First-principles data

## InAs (F4̄3m, cubic), 90-degree Shockley partial, Burgers vector 1/6⟨112⟩, line along ⟨110⟩, glide plane (111), core structure: glide set, with the double-period reconstruction, dipole array with cores 21 Å apart
LAK on r²SCAN geometries results
remark: the same calculation in HSE06 missed its lab check; a filled level lies in the conduction band, which a lone core would probably empty
E_HOMO − E_VBM(bulk) over both dislocation cores, with bulk Eg = 0.26 eV: 0.30 eV
lowest unoccupied level relative to the bulk VBM (over both cores, bulk band gap 0.26 eV): 0.50 eV

## ligand-dissociation step Ru(CH₃C(CH₂)C(CH₂)CH₂)* ⟶ Ru* + CH₃C(CH₂)C(CH₂)CH₂* at the Ru(101̄5) surface
rev-vdW-DF2 results
remark: the saddle has no imaginary mode on a rigid slab; the barrier may be far too high, as the path may not begin at the reactant's lowest pose
d(Ru–C) at the transition state for the bond being cleaved: 3.06 Å
Bader charge on the adsorbate in the transition state (net): -0.64 e
ΔZPE‡ (forward): -0.07 eV

## gas-phase reaction Cu(OMe) → CuH + HCHO
transition-state theory on PBE0-D3(BJ) results
remark: not checked against measurements
log10(k∞/s⁻¹) at 200 °C: 1.0
log10(k∞/s⁻¹) at 300 °C: 3.1
log10(k∞/s⁻¹) at 400 °C: 4.6

## O vacancy decorated with 2 F atoms near the amorphous Al₂O₃/amorphous SiO₂ interface, z = 0.6 Å into amorphous Al₂O₃, with z = 0 at interface 1
r²SCAN results
remark: one site in one model; a lower structure may be missing; not checked against measurements
Eb relative to 2 free F atoms (positive if bound), EF at the VBM of a-Al₂O₃: 7.35 eV

## vapor-phase reaction between the acetylacetonato complex Ir(acac) and NH₃ yielding IrH(acac)(NH₂), acac: acetylacetonate
PW6B95-D3(BJ)//ωB97X-D3(BJ) results
remark: the same calculation in ωB97M-V missed its lab check on transition metals' reaction enthalpies
ΔH_rxn at 298 K: -199.3 kJ/mol

## gas-phase reaction Co(acac)3 + H2O → Co(OH)(acac)2 + Hacac, acac: acetylacetonato
ωB97M-V results
magnitude of the imaginary frequency at the transition state: 801 cm⁻¹
r‡(O···H), breaking: 1.296 Å
r‡(Co···O), breaking: 2.033 Å
forming O-H bond length in the transition state: 1.146 Å
forming Co-O bond length in the transition state: 1.896 Å

## amorphous InGaZnO_x (In/Ga/Zn molar ratio 2/1/1), Ga atom (bonded to 5 O at 1.86 to 2.09 Å), defect-free, melt-quenched sample 7
r²SCAN results
remark: such values missed their lab check; a learned potential made the glass
⁷¹Ga QCC (C_Q): -17.1 MHz
asymmetry parameter of the nuclear quadrupole interaction: 0.61

## clean (100) surface of MgO, reaction Mg* + 2 HCl(g) + TMEDA(g) → Mg vacancy holding 2 H + MgCl2(TMEDA)(g) (TMEDA = tetramethylethylenediamine) at a top Mg atom (originally bonded to 5 O), surface area of 1.41 nm² per cell
HSE06-D3(BJ)//r²SCAN+rVV10 results
remark: not checked against measurements
ΔE_overall per atom removed: -1.09 eV

## cuprite (Cu₂O), iron interstitial (Feᵢ), each chemical potential set to the energy per atom of the pure element
rev-vdW-DF2 with HSE06 band edges results
remark: a lower state may be missing; not checked against measurements
formation energy with the Fermi level at midgap: 2.40 eV
favoured charge state with the Fermi energy at the middle of the band gap: 1 e

## Ca₂Pd₂Ag (Immm, orthorhombic), crystal structure from r²SCAN, cell edges a, b, c in order of increasing length
HSE06 + Boltzmann transport with a constant relaxation time results
remark: the same calculation in r2SCAN missed its lab check on Hall coefficients for a constant mean free path
ordinary Hall effect (OHE) coefficient in a weak a-axis magnetic field at 295 K (negative for electrons): -2.25 ×10⁻¹⁰ m³/C
low-field Hall coefficient R0 for H ∥ b at T = 295 K: -3.72 ×10⁻¹⁰ m³/C
low-field ordinary Hall coefficient RH at 295 K for B ∥ c: -1.39 ×10⁻¹⁰ m³/C
295 K ordinary Hall coeff. (low field, avg. over directions, − for electrons, + for holes): -2.45 ×10⁻¹⁰ m³/C

## V_OH defect (one H inside an O vacancy) in a-In-Ga-Zn-O with In:Ga:Zn = 1:1:2, one H–Ga bond (1.51 Å) and one H–Zn bond (2.15 Å), first O neighbour of H at 2.14 Å, defect in the 0 charge state
r²SCAN results
remark: a learned potential made the glass
net charge on H by Bader partitioning: -0.38 e

## gas-phase dissociative electron attachment e⁻ + SnMe2F → SnMeF⁻ + CH3
ωB97M-V//ωB97X-D3(BJ) results
remark: not checked against measurements
thermochemical reaction threshold ΔE(0 K): 0.43 eV

## monoclinic HfO2 (P21/c), P on O's site, threefold O site, charge +5, P relaxed off the site, like an interstitial beside a vacancy, no free-carrier scattering, 1e20 defects/cm³
PBEsol (partly with r²SCAN force constants) + T-matrix and Boltzmann transport results
remark: the same calculation in r2SCAN missed its lab check on dopants that give free carriers; the defect's scattering is probably a little low; the host's anharmonic force constants fit less well than usual
avg. phonon-defect scattering rate (ΔIFC only, f = 1.5 THz): 19 ns⁻¹
avg. phonon-defect scattering rate (ΔIFC only, f = 2 THz): 65 ns⁻¹
avg. phonon-defect scattering rate (ΔIFC only, f = 3 THz): 140 ns⁻¹
avg. phonon-defect scattering rate (ΔIFC only, f = 4 THz): 150 ns⁻¹
avg. phonon-defect scattering rate (ΔIFC only, f = 6 THz): 180 ns⁻¹
avg. phonon-defect scattering rate (ΔIFC only, f = 8 THz): 200 ns⁻¹

## hydroxylated α-Al2O3(0001), with 15.3 bridging OH per nm², surface O atom (bonded to Al, and to Ti of the adsorbate; accepting an H bond from O; 0.2 Å above the adsorbate-free surface's top heavy atom) beside the adsorbed product of the step O-H* + O-TiCl3* → (O)2TiCl2* + HCl (earlier: TiCl4 binds at O-H and loses Cl as HCl), coverage 0.73 per nm²
r²SCAN ΔSCF on r²SCAN+rVV10 geometries results
remark: its lab check passed, but had no case like this; the product may have lower forms
O 1s XPS peak position on a binding-energy scale zeroed at the adsorbate-free surface's vacuum level and calibrated with one measured line: 534.46 eV
O 1s binding energy shift relative to the substrate peak: 0.22 eV
initial-state term of ΔEB(O 1s) relative to the substrate line: 0.83 eV
final-state component of the O 1s CLS (referenced to the substrate line): -0.61 eV

## amorphous TiO2 with 4.1 OH per nm², dicarbonyl(methylcyclopentadienyl)(nitrosyl)molybdenum adsorbed, 1.46 nm² cell
ωB97M-V//r²SCAN+rVV10 results
remark: not checked against measurements; one patch of a glass that a learned potential made
energy change on adsorption of the intact molecule (negative if bound): -1.14 eV

## clean copper (111) surface, reaction Ta(NMe2)5 → Ta(NMe2)4* + NMe2* (Ta(NMe2)5 = pentakis(dimethylamido)tantalum) at a full inhibitor layer of acetic acid (bound by AcOH → C2H3O2* + ½ H2; 6.7 per nm²), lateral cell area 1.48 nm², under 10 Pa of gas
transition-state theory on optB88-vdW//r²SCAN+rVV10 results
remark: not checked against measurements; a product has no bond to the surface, and might desorb; a surface atom is drawn up, over an unknown barrier; from a constrained structure, not a true saddle; the inhibitors move aside, over an unknown barrier; the product can fall back, so it assumes a further step that takes 1 s; with estimated vibrations
log10 of the net rate per site in s⁻¹ at 150 °C, for this reaction in the absence of competing ones: -28.7
log10 of the net rate per site in s⁻¹ at 250 °C, for this reaction in the absence of competing ones: -26.1
log10 of the net rate per site in s⁻¹ at 350 °C, for this reaction in the absence of competing ones: -24.3